First-principles data

SnPtS (#198)
functional: G0W0 with spin-orbit coupling
calculated band-gap energy: 1.13 eV

CaGeN2 (Pna21)
functional: HSE06
calculated band-gap energy: 4.24 eV

orthorhombic TaBiO4
functional: DD-r²SCANH with spin-orbit coupling
calculated band-gap energy: 4.81 eV
lab value: TaBiO4 (phase not stated): band gap = 2.7 eV

Hg3SCNCl2 (#139)
functional: r2SCAN
calculated band-gap energy: 2.34 eV

TaBiSr2O6 (#12)
functional: HSE06
calculated band-gap energy: 3.42 eV

P2S (#44)
functional: HSE06
calculated band-gap energy: 2.19 eV

ZnO
functional: an optimally tuned hybrid with spin-orbit coupling
calculated band-gap energy: 3.24 eV
lab value: band gap = 3.2 eV (wurtzite)

SnHg2Cl6 (#12)
functional: HSE06
calculated band-gap energy: 2.50 eV